Computed values

orthorhombic Nb<sub>3</sub>B<sub>4</sub> in Immm (under biaxial strain of -1% in the (100) plane) was studied in HSE06, where its density of states within about 0.2 eV of the Fermi level equals 0.243 states/eV per atom, its energy relative to the unstrained cell equals 4.309 meV/atom and its mean in-plane stress, positive in tension equals -6.733 GPa.

Within optB88-vdW, trigonal Hf<sub>3</sub>TiBi<sub>2</sub>As<sub>2</sub> in P3m1 is found to have a density of states within about 0.2 eV of the Fermi level of 0.328 states/eV per atom.

Within PBEsol, Mo3Rh in Pm-3n is found to have a density of states within about 0.2 eV of the Fermi level of 1.249 states/eV per atom.

Within r²SCAN, orthorhombic InCrFBrCl in Pmm2 (spin-polarized, FM) is found to have a density of states within about 0.2 eV of the Fermi level of 0.166 states/eV per atom, a spin polarisation near the Fermi level of 100 % and a largest spin moment on one atom of 3.777 μB.

tetragonal YTi<sub>2</sub>Al<sub>4</sub> in I4/mmm was studied in HSE06, where its density of states within about 0.2 eV of the Fermi level equals 0.610 states/eV per atom.

Zr6AlSnC2 in Fm-3m was studied in HSE06, where its density of states within about 0.2 eV of the Fermi level equals 0.467 states/eV per atom.

MAX-phase Ti<sub>2</sub>GaC (under biaxial strain of +3% in the (11-20) plane) was studied in LAK, where its density of states within about 0.2 eV of the Fermi level equals 0.319 states/eV per atom.

Within HSE06, orthorhombic PtPdGe<sub>2</sub> in Pmn2<sub>1</sub> is found to have a density of states within about 0.2 eV of the Fermi level of 0.235 states/eV per atom.

orthorhombic Au<sub>2</sub>GaPb<sub>2</sub> in Cmc2<sub>1</sub> (-1.5% strain applied along the [100] axis) was studied in r²SCAN, where its density of states within about 0.2 eV of the Fermi level equals 0.277 states/eV per atom, its energy relative to the unstrained cell equals 0.918 meV/atom and its uniaxial stress, positive in tension equals -0.801 GPa.

LuLiSn2 in P4/nmm (on the lattice of LuZnSn2) was studied in PBEsol, where its density of states within about 0.2 eV of the Fermi level equals 0.495 states/eV per atom.

tetragonal HfPd<sub>2</sub>In in P4/mmm was studied in AM05, where its density of states within about 0.2 eV of the Fermi level equals 0.503 states/eV per atom and its mean Fermi velocity equals 4.277 10⁵ m/s.

metallic rhodium was studied in LDA (VWN), where its density of states within about 0.2 eV of the Fermi level equals 1.281 states/eV per atom and its mean Fermi velocity equals 6.243 10⁵ m/s.

Within LDA, hexagonal WNi<sub>3</sub> in P6<sub>3</sub>/mmc (under biaxial strain of +3.6% in the (11-20) plane) is found to have a density of states within about 0.2 eV of the Fermi level of 0.904 states/eV per atom.

rhombohedral Ti<sub>2</sub>CoCuAl<sub>4</sub> in R-3m (under biaxial strain of +1% in the (11-20) plane) was studied in PBEsol, where its density of states within about 0.2 eV of the Fermi level equals 0.845 states/eV per atom, its energy relative to the unstrained cell equals 1.324 meV/atom and its mean in-plane stress, positive in tension equals 1.524 GPa.

Within r²SCAN, hcp iron in P6<sub>3</sub>/mmc (+2% strain applied along the [1-100] axis) is found to have a density of states within about 0.2 eV of the Fermi level of 1.156 states/eV per atom, a mean Fermi velocity of 3.698 10⁵ m/s, an energy relative to the unstrained cell of 6.330 meV/atom and a uniaxial stress, positive in tension of 9.825 GPa.

Within HSE06, orthorhombic SrCaIrPtSn<sub>4</sub> in Amm2 (under biaxial strain of +1% in the (001) plane) is found to have a density of states within about 0.2 eV of the Fermi level of 0.311 states/eV per atom, an energy relative to the unstrained cell of 2.830 meV/atom and a mean in-plane stress, positive in tension of 1.837 GPa.